DFT results

1. NiZnGe2O6 (space group R3): r2SCAN+U crystal density 6.23 g/cm3, energy above the convex hull of competing phases 40 meV/atom
2. As2OS2 (space group P-1): r2SCAN+D4 crystal density 3.76 g/cm3, energy above the convex hull of competing phases 69 meV/atom
3. Ti5Si (space group R32): DFT (r2SCAN) crystal density 4.58 g/cm3, energy above the convex hull of competing phases 53 meV/atom, cohesive energy per atom 4.99 eV/atom, DOS at EF 0.73 per eV per atom
4. AgCaGe2 (space group Pnma): DFT (r2SCAN) crystal density 5.70 g/cm3, energy above the convex hull of competing phases 34 meV/atom, cohesive energy per atom 3.56 eV/atom, DOS at EF 0.25 per eV per atom
5. Os (space group P63/mmc): DFT (r2SCAN) crystal density 22.54 g/cm3, energy above the convex hull of competing phases 1 meV/atom, cohesive energy per atom 8.12 eV/atom, DOS at EF 0.58 per eV per atom; vs measured: density = 22.57 g/cm³ (hcp, 293 K), cohesive energy = 187 kcal/mol (298 K)
6. HoScO3 (space group Pnma): hybrid DFT (HSE06) crystal density 7.08 g/cm3, energy above the convex hull of competing phases 34 meV/atom
7. chalcopyrite ZnSiAs2: r2SCAN+rVV10 crystal density 4.76 g/cm3, energy above the convex hull of competing phases -112 meV/atom, cohesive energy per atom 3.42 eV/atom; vs measured: density = 4.7 g/cm³ (chalcopyrite)
8. RuTaP (space group Pnma): DFT (r2SCAN) crystal density 12.42 g/cm3, energy above the convex hull of competing phases -55 meV/atom, cohesive energy per atom 6.70 eV/atom, DOS at EF 0.20 per eV per atom